Relaxed structures from a DFT study of interstitial C at the C core of the 90° Shockley partial in SiC (F-43m)

They can include metastable forms and reference structures, such as a clean host or a free molecule. Learned potentials proposed many of the starting structures, and made any amorphous part.

The defect in the dipole's cell (C289Si288, charge -1, net moment 1 μB), relaxed in r2SCAN:
577
Lattice="15.0888 -15.1411 0.0158 16.9147 15.1411 -0.0209 0 0 12.3218" pbc="T T T"
C 15.719 -12.928 0.013
Si 17.466 -12.289 0.014
C 12.077 -10.396 0.011
Si 13.853 -9.77 0.01
C 8.459 -7.86 0.013
C 13.828 -7.878 0.007
Si 15.608 -7.256 0.007
C 15.63 -5.373 0.006
Si 22.656 -4.812 0.004
Si 6.599 -4.696 0.01
Si 17.414 -4.747 0.004
C 22.651 -2.961 0.006
C 17.505 -2.878 0.005
C 27.815 -2.862 0.004
C 6.521 -2.805 0.007
C 12.185 -2.817 0.001
Si 24.355 -2.262 0.025
Si 2.872 -2.2 0.012
Si 14.024 -2.194 0.004
Si 19.303 -2.232 0.002
C 19.576 -0.429 0.002
C 24.235 -0.372 0.045
C 2.619 -0.312 0.036
C 14.283 -0.311 0.006
Si 22.357 0.164 0.002
Si 0.816 0.321 0.01
Si 16.094 0.314 -0.001
Si 6.053 0.358 0.019
C 21.887 2.083 0.013
C 16.293 2.208 0.002
C 27.303 2.209 -0.003
Si 18.113 2.818 0.004
Si 23.673 2.781 0.033
Si 29.073 2.849 -0.009
Si 12.83 2.905 -0.001
C 18.169 4.719 0.002
C 23.609 4.699 0.016
C 12.87 4.774 -0.001
Si 19.974 5.323 0.007
Si 14.634 5.384 -0.002
Si 25.392 5.363 0
C 19.977 7.234 0
C 14.634 7.265 -0.004
Si 11.101 7.863 -0.005
Si 16.402 7.888 -0.005
Si 21.762 7.876 0.003
C 11.072 9.724 -0.002
C 16.359 9.778 -0.01
C 21.731 9.783 -0.006
Si 12.807 10.391 -0.008
Si 18.125 10.405 -0.01
C 18.027 12.296 -0.014
Si 14.453 12.93 -0.018
Si 10.911 0.506 0.138
Si 8.814 0.508 1.167
C 9.404 -2.728 1.449
C 20.037 -10.374 1.53
Si 16.514 -9.774 1.549
C 11.15 -7.857 1.548
C 16.488 -7.893 1.547
C 21.775 -7.889 1.533
Si 18.255 -7.265 1.545
Si 23.544 -7.288 1.539
Si 12.941 -7.237 1.549
C 18.268 -5.394 1.546
C 23.529 -5.439 1.542
C 7.549 -5.294 1.546
C 12.963 -5.342 1.549
Si 20.037 -4.788 1.546
Si 25.275 -4.801 1.544
Si 9.365 -4.655 1.508
Si 14.765 -4.726 1.547
C 25.231 -2.943 1.539
Si 16.678 -2.21 1.539
Si 26.923 -2.234 1.546
Si 11.331 -2.146 1.527
C 16.904 -0.326 1.544
Si 18.763 0.265 1.484
Si 30.188 0.324 1.531
C 3.268 2.224 1.536
C 13.652 2.225 1.54
C 19.001 2.169 1.527
C 8.453 2.321 1.466
Si 20.872 2.73 1.522
Si 15.437 2.848 1.539
Si 4.989 2.899 1.518
Si 10.205 2.952 1.523
C 15.501 4.739 1.537
C 20.882 4.666 1.532
C 26.309 4.738 1.54
C 10.224 4.801 1.533
Si 6.702 5.398 1.506
Si 11.991 5.394 1.536
Si 17.287 5.359 1.536
C 22.679 7.241 1.543
C 11.985 7.26 1.538
C 17.294 7.255 1.534
Si 13.744 7.889 1.534
Si 19.077 7.878 1.534
C 13.703 9.77 1.53
C 19.041 9.78 1.532
Si 15.455 10.405 1.528
Si 20.82 10.424 1.533
C 15.362 12.293 1.521
Si 17.106 12.931 1.524
C 16.897 14.824 1.525
C 13.071 -12.921 1.555
Si 14.83 -12.291 1.555
C 14.751 -10.403 1.552
Si 11.174 -9.76 1.555
Si 7.551 -7.228 1.556
C 20.086 -2.928 1.552
C 3.823 -2.818 1.556
C 14.86 -2.837 1.551
Si 21.842 -2.368 1.58
Si 5.607 -2.147 1.569
C 5.339 -0.26 1.616
C 11.749 -0.295 1.589
C 26.729 -0.338 1.551
Si 3.485 0.339 1.567
Si 13.495 0.331 1.559
Si 24.918 0.281 1.556
C 24.618 2.167 1.593
Si 26.389 2.839 1.556
Si 22.684 5.307 1.554
C 22.302 -0.575 1.814
C 23.701 -0.573 2.68
C 9.09 -0.275 2.893
Si 8.596 -2.101 3.022
Si 7.585 2.947 3.015
C 7.586 4.8 3.041
C 15.726 -12.927 3.096
Si 17.474 -12.29 3.097
C 12.082 -10.393 3.095
C 17.402 -10.408 3.089
Si 13.856 -9.767 3.092
Si 19.155 -9.768 3.082
C 8.449 -7.875 3.095
C 13.831 -7.876 3.089
C 19.129 -7.902 3.083
Si 15.611 -7.254 3.087
Si 20.891 -7.289 3.079
Si 10.243 -7.22 3.084
C 15.634 -5.368 3.087
C 20.885 -5.442 3.085
C 10.253 -5.295 3.072
Si 22.65 -4.874 3.096
Si 12.076 -4.697 3.088
Si 17.417 -4.743 3.085
Si 6.65 -4.639 3.092
C 22.635 -3.067 3.109
C 17.503 -2.861 3.087
C 27.829 -2.866 3.074
C 12.152 -2.8 3.098
C 6.642 -2.671 3.092
Si 24.312 -2.373 3.051
Si 2.866 -2.203 3.09
Si 14.01 -2.188 3.092
Si 19.29 -2.246 3.083
C 19.496 -0.36 3.075
C 2.63 -0.311 3.092
C 14.275 -0.305 3.117
C 29.362 -0.315 3.075
Si 21.277 0.234 3.094
Si 0.832 0.322 3.08
Si 16.086 0.318 3.086
Si 27.553 0.321 3.065
Si 10.862 0.351 3.091
C 21.706 2.113 3.099
C 11.019 2.242 3.058
C 16.295 2.209 3.076
C 27.315 2.216 3.092
C 5.829 2.348 3.07
Si 23.611 2.684 3.131
Si 18.112 2.821 3.062
Si 12.796 2.861 3.073
Si 29.082 2.854 3.08
C 23.582 4.644 3.102
C 12.85 4.745 3.075
C 18.173 4.723 3.071
Si 19.977 5.331 3.067
Si 25.375 5.339 3.083
Si 9.348 5.405 3.067
Si 14.624 5.368 3.075
C 19.986 7.247 3.071
C 9.338 7.259 3.071
C 14.628 7.254 3.073
Si 11.098 7.878 3.075
Si 16.398 7.882 3.072
Si 21.778 7.893 3.076
C 11.069 9.745 3.075
C 16.356 9.772 3.068
C 21.762 9.822 3.072
Si 12.812 10.391 3.069
Si 18.123 10.402 3.069
C 18.023 12.293 3.065
Si 14.464 12.932 3.06
Si 6.018 0.498 3.219
C 23.504 -0.375 4.14
Si 8.109 0.511 4.253
C 13.071 -12.926 4.643
Si 14.832 -12.293 4.64
C 14.75 -10.404 4.634
C 20.036 -10.37 4.632
Si 11.166 -9.766 4.632
Si 16.515 -9.774 4.631
C 11.145 -7.862 4.625
C 16.489 -7.89 4.628
C 21.78 -7.888 4.619
Si 18.257 -7.262 4.623
Si 23.549 -7.287 4.632
Si 7.546 -7.232 4.633
Si 12.939 -7.241 4.627
C 18.272 -5.388 4.626
C 23.539 -5.44 4.638
C 7.547 -5.3 4.632
C 12.964 -5.348 4.624
Si 20.042 -4.783 4.623
Si 25.275 -4.783 4.631
Si 9.36 -4.66 4.624
Si 14.765 -4.728 4.626
C 20.096 -2.916 4.63
C 25.231 -2.9 4.621
C 3.805 -2.837 4.624
C 14.864 -2.842 4.627
C 9.395 -2.732 4.621
Si 21.861 -2.353 4.634
Si 16.673 -2.209 4.624
Si 26.936 -2.241 4.6
Si 5.573 -2.149 4.629
C 22.092 -0.486 4.595
C 26.718 -0.35 4.563
C 16.903 -0.325 4.627
Si 18.7 0.302 4.613
Si 30.204 0.321 4.609
C 3.262 2.224 4.627
C 13.641 2.227 4.619
C 18.959 2.192 4.616
C 8.445 2.32 4.55
Si 15.434 2.846 4.615
Si 20.797 2.8 4.612
Si 26.375 2.83 4.639
Si 4.986 2.905 4.622
Si 10.201 2.906 4.596
C 15.5 4.737 4.616
C 20.855 4.705 4.617
C 26.299 4.729 4.623
C 10.221 4.772 4.603
Si 22.665 5.318 4.623
Si 6.705 5.396 4.593
Si 11.986 5.384 4.614
Si 17.287 5.356 4.613
C 22.673 7.246 4.617
C 11.982 7.256 4.614
C 17.293 7.251 4.613
Si 13.744 7.881 4.611
Si 19.076 7.873 4.612
C 13.705 9.759 4.605
C 19.037 9.771 4.609
Si 15.457 10.399 4.608
Si 20.814 10.414 4.61
C 15.366 12.288 4.601
Si 17.112 12.929 4.607
C 16.921 14.824 4.608
Si 11.286 -2.149 4.653
C 5.166 -0.286 4.685
C 11.565 -0.265 4.697
Si 3.424 0.33 4.652
Si 13.428 0.344 4.65
C 24.597 2.151 4.721
Si 24.972 0.286 5.041
C 7.826 -0.284 5.963
C 27.825 -2.898 6.143
Si 8.315 -2.137 6.095
C 19.533 -0.345 6.14
C 29.362 -0.331 6.14
Si 21.356 0.263 6.119
Si 27.56 0.271 6.11
C 21.676 2.157 6.148
C 5.881 2.252 6.147
Si 7.595 2.932 6.103
C 7.585 4.786 6.126
Si 9.35 5.387 6.143
C 9.342 7.238 6.149
Si 12.814 10.372 6.143
C 18.029 12.292 6.149
Si 14.459 12.914 6.138
C 15.727 -12.927 6.181
Si 17.472 -12.287 6.178
C 12.066 -10.408 6.174
C 17.404 -10.4 6.171
Si 13.846 -9.774 6.173
Si 19.155 -9.747 6.164
C 8.445 -7.877 6.176
C 13.824 -7.881 6.169
C 19.138 -7.876 6.163
Si 15.608 -7.255 6.168
Si 20.906 -7.261 6.159
Si 10.242 -7.235 6.165
C 15.633 -5.367 6.168
C 20.919 -5.392 6.163
C 10.267 -5.324 6.152
Si 22.692 -4.793 6.175
Si 6.598 -4.696 6.17
Si 12.083 -4.711 6.164
Si 17.418 -4.74 6.165
C 17.506 -2.854 6.167
C 22.737 -2.913 6.178
C 6.521 -2.805 6.168
C 12.182 -2.82 6.163
Si 2.874 -2.202 6.175
Si 14.019 -2.195 6.167
Si 19.297 -2.231 6.161
C 2.628 -0.313 6.203
C 14.278 -0.312 6.169
Si 0.83 0.32 6.181
Si 16.078 0.32 6.162
Si 6.054 0.358 6.181
C 16.284 2.21 6.161
C 27.285 2.168 6.174
C 11.078 2.351 6.153
Si 18.093 2.832 6.159
Si 23.539 2.759 6.2
Si 29.06 2.837 6.164
Si 12.832 2.906 6.159
C 18.164 4.726 6.16
C 23.556 4.683 6.172
C 12.871 4.776 6.157
Si 19.963 5.341 6.16
Si 25.358 5.336 6.161
Si 14.637 5.382 6.158
C 19.973 7.243 6.157
C 14.635 7.263 6.155
Si 11.098 7.87 6.154
Si 16.404 7.884 6.155
Si 21.761 7.878 6.158
C 11.066 9.739 6.159
C 16.359 9.773 6.151
C 21.731 9.783 6.152
Si 18.127 10.4 6.152
Si 24.497 -2.298 6.257
Si 10.912 0.506 6.3
C 25.071 -0.486 6.779
Si 8.815 0.507 7.328
C 26.582 -0.483 7.51
C 9.403 -2.73 7.611
C 22.099 -0.387 7.635
C 8.455 2.32 7.628
C 13.069 -12.932 7.714
Si 14.828 -12.295 7.716
C 14.748 -10.405 7.712
C 20.037 -10.373 7.692
Si 11.138 -9.799 7.713
Si 16.514 -9.773 7.71
C 11.132 -7.882 7.708
C 16.491 -7.888 7.707
C 21.776 -7.89 7.695
Si 12.93 -7.25 7.71
Si 18.261 -7.255 7.704
Si 23.545 -7.298 7.701
Si 7.546 -7.228 7.717
C 23.535 -5.456 7.705
C 12.958 -5.35 7.71
C 18.281 -5.377 7.703
C 7.547 -5.295 7.707
Si 20.054 -4.761 7.702
Si 25.279 -4.835 7.743
Si 9.363 -4.657 7.67
Si 14.762 -4.729 7.709
C 20.121 -2.881 7.696
C 3.823 -2.82 7.718
C 14.859 -2.837 7.713
Si 21.892 -2.278 7.699
Si 26.946 -2.323 7.698
Si 16.674 -2.207 7.709
Si 5.608 -2.148 7.731
Si 11.33 -2.147 7.69
C 16.901 -0.321 7.707
Si 3.488 0.339 7.733
Si 13.495 0.332 7.725
Si 18.717 0.301 7.698
Si 30.176 0.315 7.687
C 3.271 2.224 7.699
C 13.654 2.225 7.703
C 18.963 2.191 7.702
Si 26.273 2.731 7.705
Si 15.439 2.849 7.709
Si 20.799 2.8 7.708
Si 4.991 2.9 7.68
Si 10.207 2.95 7.685
C 15.503 4.74 7.702
C 20.855 4.705 7.706
C 26.252 4.672 7.697
C 10.225 4.798 7.695
Si 22.66 5.33 7.715
Si 6.702 5.397 7.667
Si 11.992 5.392 7.696
Si 17.289 5.357 7.706
C 11.984 7.259 7.697
C 17.295 7.253 7.699
C 22.671 7.253 7.702
Si 13.744 7.884 7.696
Si 19.078 7.876 7.701
C 13.701 9.763 7.693
C 19.041 9.777 7.696
Si 15.455 10.398 7.69
Si 20.82 10.422 7.694
C 15.359 12.284 7.683
Si 17.103 12.927 7.686
C 16.89 14.82 7.688
C 25.25 -3 7.795
C 5.341 -0.261 7.779
C 11.75 -0.296 7.752
C 24.379 2.116 7.775
Si 23.855 0.238 7.946
C 9.09 -0.275 9.054
C 12.063 -10.415 9.249
C 17.402 -10.407 9.249
Si 13.844 -9.779 9.249
Si 19.155 -9.766 9.242
C 13.825 -7.885 9.247
C 19.13 -7.897 9.242
Si 15.608 -7.256 9.247
Si 20.892 -7.281 9.236
Si 10.239 -7.224 9.244
C 15.636 -5.368 9.246
C 20.89 -5.43 9.239
C 10.253 -5.297 9.232
Si 22.654 -4.855 9.234
Si 12.075 -4.699 9.249
Si 17.421 -4.739 9.245
C 22.653 -3.038 9.221
C 17.513 -2.855 9.243
Si 19.303 -2.232 9.242
Si 8.596 -2.101 9.183
C 19.532 -0.348 9.239
C 29.281 -0.329 9.189
Si 21.329 0.25 9.2
Si 0.823 0.32 9.241
Si 27.412 0.273 9.152
C 11.02 2.241 9.22
C 27.266 2.174 9.216
C 5.83 2.347 9.231
Si 29.049 2.826 9.221
Si 7.585 2.945 9.176
Si 12.797 2.861 9.236
C 12.85 4.744 9.236
C 18.174 4.721 9.249
C 7.585 4.798 9.201
Si 25.362 5.338 9.242
Si 9.347 5.4 9.23
Si 14.624 5.368 9.24
C 19.986 7.247 9.246
C 9.337 7.251 9.234
C 14.627 7.254 9.237
Si 11.102 7.859 9.245
Si 16.398 7.881 9.238
Si 21.776 7.897 9.244
C 16.354 9.771 9.233
C 21.762 9.823 9.235
Si 12.811 10.374 9.241
Si 18.121 10.4 9.233
C 18.02 12.292 9.227
Si 14.45 12.922 9.218
C 15.726 -12.928 9.255
Si 17.474 -12.29 9.256
C 8.447 -7.876 9.254
Si 6.65 -4.638 9.254
C 27.825 -2.887 9.255
C 12.153 -2.802 9.259
C 6.642 -2.671 9.254
Si 24.335 -2.351 9.325
Si 2.863 -2.204 9.252
Si 14.012 -2.188 9.257
C 2.624 -0.312 9.254
C 14.28 -0.305 9.28
Si 16.095 0.319 9.269
Si 10.862 0.351 9.254
C 21.681 2.141 9.256
C 16.298 2.21 9.251
Si 18.116 2.819 9.263
Si 23.545 2.775 9.304
C 23.557 4.694 9.269
Si 19.977 5.33 9.259
C 11.076 9.713 9.259
Si 6.018 0.497 9.381
C 23.842 -0.533 9.664
Si 8.109 0.51 10.415
C 22.365 -0.547 10.483
Si 21.865 -2.344 10.746
C 26.718 -0.349 10.747
C 8.444 2.319 10.712
C 13.055 -12.93 10.784
Si 14.822 -12.299 10.791
C 14.745 -10.408 10.79
C 20.034 -10.371 10.791
Si 11.168 -9.766 10.789
Si 16.511 -9.777 10.789
C 11.148 -7.861 10.783
C 16.487 -7.893 10.787
C 21.775 -7.889 10.777
Si 18.256 -7.262 10.782
Si 23.542 -7.285 10.787
Si 7.549 -7.227 10.795
Si 12.94 -7.241 10.787
C 18.272 -5.389 10.783
C 23.526 -5.435 10.79
C 7.548 -5.297 10.792
C 12.966 -5.347 10.783
Si 20.042 -4.777 10.779
Si 25.274 -4.804 10.807
Si 9.362 -4.657 10.784
Si 14.768 -4.728 10.787
C 20.101 -2.912 10.774
C 25.228 -2.945 10.831
C 3.805 -2.837 10.785
C 14.869 -2.842 10.787
C 9.396 -2.731 10.781
Si 16.686 -2.21 10.792
Si 26.918 -2.243 10.784
Si 5.572 -2.149 10.79
Si 11.287 -2.148 10.814
C 5.165 -0.287 10.845
C 16.931 -0.327 10.791
Si 3.422 0.33 10.811
Si 13.43 0.344 10.813
Si 18.783 0.266 10.836
Si 30.148 0.316 10.752
C 3.261 2.224 10.786
C 13.641 2.228 10.783
C 18.996 2.172 10.806
C 24.6 2.179 10.802
Si 20.854 2.736 10.828
Si 15.435 2.846 10.785
Si 26.37 2.832 10.774
Si 4.985 2.904 10.782
Si 10.2 2.905 10.758
C 15.499 4.738 10.781
C 20.876 4.673 10.806
C 26.304 4.734 10.776
C 10.22 4.77 10.765
Si 22.672 5.331 10.806
Si 6.702 5.395 10.752
Si 11.987 5.378 10.778
Si 17.287 5.356 10.784
C 11.985 7.243 10.78
C 17.292 7.251 10.778
C 22.674 7.255 10.787
Si 13.743 7.882 10.779
Si 19.076 7.873 10.781
C 13.704 9.763 10.779
C 19.036 9.772 10.773
Si 15.454 10.404 10.772
Si 20.814 10.414 10.774
C 15.358 12.295 10.764
Si 17.103 12.931 10.766
C 16.887 14.825 10.756
C 11.566 -0.264 10.858
Si 24.93 0.285 10.861
C 7.826 -0.284 12.124
C 17.4 -10.405 12.33
Si 19.151 -9.752 12.323
C 19.129 -7.886 12.323
Si 20.895 -7.272 12.318
Si 10.253 -7.222 12.325
C 20.895 -5.414 12.322
C 10.272 -5.316 12.311
Si 12.088 -4.706 12.324
Si 8.315 -2.137 12.256
C 29.343 -0.318 12.312
Si 27.534 0.31 12.304
C 5.88 2.252 12.307
C 11.076 2.351 12.314
Si 7.593 2.933 12.263
C 7.584 4.787 12.286
Si 9.348 5.391 12.303
C 9.339 7.245 12.308
